Simulation summary

Q: What does optB88-vdW//rev-vdW-DF2 give for the reaction Si2H6* → SiH3SiH2* + H* on Ni/Si-terminated NiSi(111) precovered with 2.6 PF3 per nm² (1.16 nm² cell) (remark: the same calculation in rev-vdW-DF2 missed its lab check on clean surfaces' barriers; the layer rearranges into a higher form than its reference, and a lower one may exist; any barrier to entering the layer is left out)?
A: The E_TS − E(gas-phase reactant) is 0.08 eV.

Q: What does optB88-vdW//rev-vdW-DF2 give for the reaction Ti(C6H6)2* → Ti(cyclo[CCHCHCHCHCH])(C6H6)* + H* on Si-terminated C54-TiSi2(111) precovered with 17.6 Ti per nm² (lateral cell area: 1.82 nm²) (remark: the same calculation in rev-vdW-DF2 missed its lab check on clean surfaces' barriers; the surface itself rearranges)?
A: The E_TS − E(gas-phase reactant) is -3.94 eV and the difference in gas-referenced transition-state energy between the covered and clean surfaces (covered − clean) is -3.48 eV.

Task: estimate the rev-vdW-DF2 result for the reaction H2O2* → OOH* + H* on Ir(111) precovered with 1.9 (EtCp) per nm² (1.61 nm² cell) (remark: this method missed its lab check on clean surfaces' barriers; any barrier to entering the layer is left out).
Answer: E_TS − E(gas-phase reactant) -0.35 eV

Q: What does optB88-vdW//rev-vdW-DF2 give for the breakup of surface-bound HCOOH into adsorbed HCO and OH fragments on the (211) face of rhodium already carrying 2.8 CH2CHCH2 per square nanometer (lateral cell area: 1.07 nm²) (remark: the same calculation in rev-vdW-DF2 missed its lab check on clean surfaces' barriers; the layer rearranges into a higher form than its reference, and a lower one may exist; any barrier to entering the layer is left out)?
A: The E_TS − E(gas-phase reactant) is -0.16 eV.

Task: estimate the r²SCAN+rVV10//rev-vdW-DF2 result for the reaction Ru(PhEt)(chd)* → Ru(chd)* + PhEt* on Ru(10-15) precovered with 11.8 H per nm² (1.69 nm² cell, PhEt: ethylbenzene, chd: 1,3-cyclohexadiene) (remark: the same calculation in rev-vdW-DF2 missed its lab check on clean surfaces' barriers; the barrier may be too high, as the path starts above the reactants' lowest state; any barrier to entering the layer is left out).
Answer: E_TS − E(gas-phase reactant) -3.92 eV

Q: What does optB88-vdW//rev-vdW-DF2 give for the reaction Mo(PhMe)2* → Mo(PhMe)* + PhMe* on Mo(110) precovered with 9.1 NH per nm² (lateral cell area: 1.75 nm²) (remark: the same calculation in rev-vdW-DF2 missed its lab check on clean surfaces' barriers; the layer has a lower arrangement that the search missed; the path may rise further; any barrier to entering the layer is left out; only an estimate, as no saddle converged)?
A: The E_TS − E(gas-phase reactant) is -0.14 eV.

Task: estimate the optB88-vdW//rev-vdW-DF2 result for the elementary step RuCl4* → RuCl3* + Cl* on RuSi(110) (CsCl structure, Ru/Si termination) precovered with 4.1 I nm⁻² (lateral cell area: 0.97 nm²) (remark: the same calculation in rev-vdW-DF2 missed its lab check on clean surfaces' barriers; the saddle has no imaginary mode on a rigid slab; the layer rearranges into a higher form than its reference, and a lower one may exist).
Answer: E_TS − E(gas-phase reactant) -2.32 eV and difference in gas-referenced transition-state energy between the covered and clean surfaces (covered − clean) 1.56 eV

Q: What does optB88-vdW//rev-vdW-DF2 give for the reaction SiH3Cl* → SiH3* + Cl* on Si-terminated tetragonal MoSi2(112) precovered with 9.7 CO per nm² (1.24 nm² cell) (remark: the same calculation in rev-vdW-DF2 missed its lab check on clean surfaces' barriers; the layer has a lower arrangement that the search missed; the surface itself rearranges; counts from the reactant's rearranged layer; the top may be too high, as its layer is in a higher form than the reactant's; may include a further rebuilding of the surface; only an estimate, as no saddle converged)?
A: The E_TS − E(gas-phase reactant) is 1.64 eV.

Task: estimate the rev-vdW-DF2 result for cleavage of SiH3N(CH3)2* into SiH2N(CH3)2* + H* on a TaSi2(10-12) slab terminated by Si and pre-covered by 7.9 CH3 per nm² (lateral cell area: 1.53 nm²) (remark: this method missed its lab check on clean surfaces' barriers; the layer has a lower arrangement that the search missed; the surface itself rearranges).
Answer: E_TS − E(gas-phase reactant) 0.35 eV

Q: What does optB88-vdW//rev-vdW-DF2 give for the reaction Co(CO)3(NO)* → Co(CO)2(NO)* + CO* on Al/Co-terminated CoAl(110) precovered with 17.6 Co per nm² (0.91 nm² cell) (remark: the same calculation in rev-vdW-DF2 missed its lab check on clean surfaces' barriers; only an estimate, as no saddle converged; further bonds break past the saddle)?
A: The E_TS − E(gas-phase reactant) is -3.50 eV.

Q: What does RPBE//rev-vdW-DF2 give for the reaction AlI3* → AlI2* + I* on Al-terminated θ-CuAl2(001) precovered with 2.2 acac per nm² (1.83 nm² cell, acac: acetylacetonate) (remark: the layer has a lower arrangement that the search missed; the surface itself rearranges; the layer rearranges into a higher form than its reference, and a lower one may exist; the top lies below the separated reactants or products)?
A: The E_TS − E(gas-phase reactant) is 0.56 eV.

Q: What does RPBE//rev-vdW-DF2 give for surface Al(C2H5)3 splitting into Al(C2H5)2 and C2H5, all adsorbed, on Al/Ni-terminated NiAl(110) precovered with 3.2 C2H5 per nm² (lateral cell area: 0.94 nm²) (remark: the saddle has no imaginary mode on a rigid slab; any barrier to entering the layer is left out)?
A: The E_TS − E(gas-phase reactant) is 1.42 eV.

Task: estimate the RPBE//rev-vdW-DF2 result for AlCl3(ads) → AlCl2(ads) + Cl(ads) on the Co(0001) surface (remark: it probably has a faster way to split; an earlier saddle may be higher; a reactant or product has no intact minimum).
Answer: E_TS − E(gas-phase reactant) -0.57 eV

Task: estimate the r²SCAN+rVV10//rev-vdW-DF2 result for SiH3CH3* → CH3* + SiH3* on CoSi2(111) with Si termination and a CH2CHCH2 precoverage of 6.3 per nm² (lateral cell area: 1.12 nm²) (remark: the same calculation in rev-vdW-DF2 missed its lab check on clean surfaces' barriers; the barrier may be too high, as the path starts above the reactants' lowest state; a structure isn't fully relaxed; the surface itself rearranges; the layer rearranges into a higher form than its reference, and a lower one may exist; the search may have missed a lower arrangement of the layer; the barrier may be too low, as DFT didn't follow the whole path).
Answer: E_TS − E(gas-phase reactant) 3.11 eV

Task: estimate the rev-vdW-DF2 result for the reaction H2* → 2 H* on Si-terminated PtSi(011) (axes b < a < c) precovered with 12.7 Pt per nm² (lateral cell area: 1.58 nm²) (remark: this method missed its lab check on clean surfaces' barriers; the layer has a lower arrangement that the search missed; the surface itself rearranges; counts from the reactant's rearranged layer; the layer is metastable).
Answer: E_TS − E(gas-phase reactant) -0.15 eV

Q: What does rev-vdW-DF2 give for Si3H8* dissociation into SiH3SiHSiH3* and H* on Si-terminated Mo3Si(110) with 5.9 preadsorbed I atoms per nm² (lateral cell area: 1.35 nm²) (remark: this method missed its lab check on clean surfaces' barriers; the layer rearranges into a higher form than its reference, and a lower one may exist)?
A: The E_TS − E(gas-phase reactant) is 0.67 eV.